| formula | system | theory | remark | result |
|---|---|---|---|---|
| diamond cubic silicon | pair made of Au on a lattice site and F in an interstitial position, charge +2, Cs but nearly C3v symmetry | HSE06 at r²SCAN's lattice | - | defect bond length d_F-Si from a single-k-point calculation in the 64-site supercell 1.619 angstrom |
| α-quartz silicon dioxide | pair made of F at the O position and Hf at the Si position, charge +1, C1 symmetry | PBEsol at r²SCAN's lattice | further local modes may be missing | length of the defect's F-Si bond 1.587 angstrom |